DFT results

Y2Zr2O7 (P-1)
functional: DFT (r2SCAN)
total (electronic + ionic) dielectric constant: 18.5

monoclinic Co$_{2}$Fe$_{6}$Mn(40-1) (C2/m)
functional: DFT (r2SCAN)
surface energy per unit area: 2.59 J m⁻²

tetragonal Hf$_{4}$Zn$_{4}$Hg$_{2}$Ba$_{7}$O$_{21}$ (I-4m2)
functional: DFT (r2SCAN)
calculated bandgap: 2.33 eV

Li2Zr3N4 (R-3m)
functional: DFT (r2SCAN)
shear modulus of elasticity: 139 GPa
Young's modulus of elasticity: 343 GPa

Fe3CoSi4 (P3)
functional: DFT (r2SCAN)
formation energy from the elements: -0.34 eV atom⁻¹

Be2SiO4 (I-42d), temperature: 300
functional: Boltzmann equation in r²SCAN
Tr(κ$_{L}$)/3 at 300 K from DFT (r2SCAN) and the Boltzmann transport equation: 85.20 W/(m K)
300 K lattice thermal conductivity (LTC) in the lowest-κ direction from r2SCAN Boltzmann transport calculations: 84.32 W/(m K)
highest-to-lowest directional ratio of lattice thermal conductivity κ$_{l}$ at 300 K obtained by solving the BTE with r2SCAN force constants: 1.02
r2SCAN BTE mode-averaged phonon linewidth normalized by frequency at 300 K: 0.31 %
ratio of coherence conductivity κ$_{c}$ to total lattice thermal conductivity κ$_{L}$ at 300 K (BTE with the r2SCAN functional): 0.73 %

NaPS2 (Cc)
functional: DD-r²SCANH
calculated bandgap: 3.05 eV

Lu2BeO4 (Pnma)
functional: DD-RSH-CAM with spin-orbit coupling
calculated E$_{g}$^dir − E$_{g}$ (DD-RSH-CAM): 0.00 eV

tetragonal CuLiO$_{2}$ (I4$_{1}$/amd)
functional: r²SCAN+U+rVV10
ρ$_{calc}$: 5.15 g/cm³
formation energy ΔE$_{cp}$ relative to the most competing phases: 30 meV/atom

La13Bi11O24Se12 (Amm2)
functional: r²SCAN with spin-orbit coupling
r²SCAN band gap including spin–orbit coupling: 2.12 eV

monoclinic PbCsO$_{2}$ (C2)
functional: DFT (r2SCAN)
ρ$_{calc}$: 4.63 g/cm³
formation energy ΔE$_{cp}$ relative to the most competing phases: 202 meV/atom
cohesive energy: 3.42 eV atom⁻¹

tetragonal ordered Hg$_{0.5}$Cd$_{0.5}$Te (P-4m2)
functional: HSE06, on the structure from r²SCAN+rVV10
electronic contribution to the relative permittivity at the HSE06 level: 9.17

monoclinic MoZr$_{5}$ (C2/m), spin-orbit: if heavy
functional: r²SCAN with the coupling to phonons
γ (r2SCAN, with SOC correction if any): 30.58 mJ/(mol K²)

tetragonal K$_{6}$O(110) (I4/mmm)
functional: DFT (r2SCAN)
surface energy per unit area: 0.14 J m⁻²

trigonal MoTiS$_{4}$ (P-3m1), temperature: 300, bands: hse06, doping: 20
functional: r²SCAN's bands fitted to HSE06's (with spin-orbit coupling)
bandgap of the input band structure (HSE06 with spin-orbit coupling, negative if the bands overlap): -0.13 eV

hexagonal Tc$_{7}$OsN$_{4}$ (P6$_{3}$/mmc)
functional: DFT (r2SCAN)
formation energy from the elements: -0.17 eV atom⁻¹

monoclinic Mn$_{3}$CrDy$_{3}$CaB$_{16}$ (Pm)
functional: DFT (r2SCAN)
bulk modulus: 184 GPa

orthorhombic PdKF$_{5}$ (P2$_{1}$2$_{1}$2$_{1}$)
functional: DFT (r2SCAN)
total magnetic moment per atom: 0.00 μB/atom

tetragonal PdFe$_{2}$ (I4/mmm)
functional: DFT (r2SCAN)
ρ$_{calc}$: 9.15 g/cm³
formation energy ΔE$_{cp}$ relative to the most competing phases: 37 meV/atom
cohesive energy: 4.52 eV atom⁻¹
DOS at the Fermi level: 0.82 per eV per atom

hexagonal LuSe (P-6m2), start: PBEsol
functional: G0W0@PBEsol
electron lifetime at 2 eV (G0W0 on PBEsol): 5.6 fs
PBEsol+G₀W₀ inelastic mean free path (IMFP) of 2 eV electrons: 2.7 nm
PBEsol+G₀W₀ inelastic mean free path (IMFP) of 5 eV electrons: 0.7 nm

hexagonal Al$_{7}$Ga$_{2}$As$_{9}$ (P6$_{3}$cm)
functional: r²SCAN+rVV10
volume per atom: 22.7 Å3/atom

monoclinic HfO2 (P21/c)
functional: G0W0@r²SCAN, before the exciton
calculated QP gap E$_{g}$ (G₀W₀, no e–h interaction): 6.20 eV

Ge4Si5O18 (C2)
functional: DFT (r2SCAN)
total (electronic + ionic) dielectric constant: 5.1

tetragonal zircon VBiO$_{4}$ (I4$_{1}$/amd)
functional: DD-RSH-CAM with spin-orbit coupling
calculated bandgap: 4.34 eV